Dissolved Zn in ZrB2 in P6/mmm (rich limits set by the pure elements or spontaneous vacancies, ignoring other compounds) was studied in r2SCAN meta-GGA (remark: this method missed its lab check; may not be converged with the cell's size; this route is in doubt), where its equilibrium activation energy of diffusion by Zr vacancies, from its most stable site (Zr-rich) equals 13.27 eV and its equilibrium activation energy of diffusion by Zr vacancies, from its most stable site (B-rich) equals 6.60 eV.